{"formula": "LaRh2Zn3", "sg": "P6/mmm", "xc": "r2SCAN", "interband part of Im ε(ω) at a photon energy of 0.5 eV": 45, "interband part of Im ε(ω) at a photon energy of 0.75 eV": 44, "interband part of Im ε(ω) at a photon energy of 1 eV": 47, "interband part of Im ε(ω) at a photon energy of 1.25 eV": 30, "interband part of Im ε(ω) at a photon energy of 1.5 eV": 24, "interband part of Im ε(ω) at a photon energy of 2 eV": 15}
{"formula": "CdPdBr5", "sg": "C2/c", "xc": "r2SCAN+rVV10", "interband part of Im ε(ω) at a photon energy of 0.5 eV": 0.15, "interband part of Im ε(ω) at a photon energy of 0.75 eV": 0.86, "interband part of Im ε(ω) at a photon energy of 1 eV": 1.7, "interband part of Im ε(ω) at a photon energy of 1.25 eV": 2.2, "interband part of Im ε(ω) at a photon energy of 1.5 eV": 2.8, "interband part of Im ε(ω) at a photon energy of 2 eV": 4.6}
{"formula": "Pd5GaAl2", "sg": "Pbam", "xc": "r2SCAN", "interband part of Im ε(ω) at a photon energy of 3 eV": 9.4, "interband part of Im ε(ω) at a photon energy of 5 eV": 6.0}
{"formula": "HfCu3", "sg": "Pmmn", "xc": "r2SCAN", "interband part of Im ε(ω) at a photon energy of 3 eV": 14, "interband part of Im ε(ω) at a photon energy of 5 eV": 9.9}
{"formula": "La2Pt4Ga3", "sg": "Cmce", "xc": "r2SCAN", "interband part of Im ε(ω) at a photon energy of 3 eV": 14, "interband part of Im ε(ω) at a photon energy of 5 eV": 8.7}
{"formula": "SrNiIn", "sg": "Pnma", "xc": "r2SCAN", "interband part of Im ε(ω) at a photon energy of 0.5 eV": 62, "interband part of Im ε(ω) at a photon energy of 0.75 eV": 37, "interband part of Im ε(ω) at a photon energy of 1 eV": 31, "interband part of Im ε(ω) at a photon energy of 1.25 eV": 27, "interband part of Im ε(ω) at a photon energy of 1.5 eV": 20, "interband part of Im ε(ω) at a photon energy of 2 eV": 14}
{"formula": "YRh2B2C", "sg": "I4/mmm", "xc": "r2SCAN", "interband part of Im ε(ω) at a photon energy of 0.5 eV": 21, "interband part of Im ε(ω) at a photon energy of 0.75 eV": 24, "interband part of Im ε(ω) at a photon energy of 1 eV": 26, "interband part of Im ε(ω) at a photon energy of 1.25 eV": 22, "interband part of Im ε(ω) at a photon energy of 1.5 eV": 19, "interband part of Im ε(ω) at a photon energy of 2 eV": 18}
{"formula": "Sc2Rh3Ga2", "sg": "C2/m", "xc": "r2SCAN", "interband part of Im ε(ω) at a photon energy of 3 eV": 12, "interband part of Im ε(ω) at a photon energy of 5 eV": 12}
{"formula": "Y2PdZn3", "sg": "Pmm2", "xc": "r2SCAN", "interband part of Im ε(ω) at a photon energy of 3 eV": 4.6, "interband part of Im ε(ω) at a photon energy of 5 eV": 7.2}
{"formula": "LaRuIn4", "sg": "Cmcm", "xc": "r2SCAN", "interband part of Im ε(ω) at a photon energy of 0.5 eV": 78, "interband part of Im ε(ω) at a photon energy of 0.75 eV": 54, "interband part of Im ε(ω) at a photon energy of 1 eV": 38, "interband part of Im ε(ω) at a photon energy of 1.25 eV": 30, "interband part of Im ε(ω) at a photon energy of 1.5 eV": 24, "interband part of Im ε(ω) at a photon energy of 2 eV": 22}
{"formula": "BaRuSnP", "sg": "P4/nmm", "xc": "r2SCAN+rVV10", "interband part of Im ε(ω) at a photon energy of 3 eV": 8.0, "interband part of Im ε(ω) at a photon energy of 5 eV": 7.1}
{"formula": "LaCo4", "sg": "I4/mmm", "xc": "r2SCAN", "interband part of Im ε(ω) at a photon energy of 0.5 eV": 91, "interband part of Im ε(ω) at a photon energy of 0.75 eV": 73, "interband part of Im ε(ω) at a photon energy of 1 eV": 48, "interband part of Im ε(ω) at a photon energy of 1.25 eV": 36, "interband part of Im ε(ω) at a photon energy of 1.5 eV": 25, "interband part of Im ε(ω) at a photon energy of 2 eV": 19}
{"formula": "Hf2ZrIr2CuAl3", "sg": "Amm2", "xc": "r2SCAN", "interband part of Im ε(ω) at a photon energy of 3 eV": 16, "interband part of Im ε(ω) at a photon energy of 5 eV": 10}
{"formula": "Pd5AuBi2", "sg": "Pmma", "xc": "r2SCAN", "interband part of Im ε(ω) at a photon energy of 3 eV": 14, "interband part of Im ε(ω) at a photon energy of 5 eV": 6.7}
{"formula": "Sr3Zn4Ga2", "sg": "C2/m", "xc": "r2SCAN", "interband part of Im ε(ω) at a photon energy of 3 eV": 5.6, "interband part of Im ε(ω) at a photon energy of 5 eV": 4.0}
{"formula": "La2AgAu4Si3", "sg": "P-4m2", "xc": "r2SCAN", "interband part of Im ε(ω) at a photon energy of 0.5 eV": 57, "interband part of Im ε(ω) at a photon energy of 0.75 eV": 40, "interband part of Im ε(ω) at a photon energy of 1 eV": 28, "interband part of Im ε(ω) at a photon energy of 1.25 eV": 20, "interband part of Im ε(ω) at a photon energy of 1.5 eV": 17, "interband part of Im ε(ω) at a photon energy of 2 eV": 20}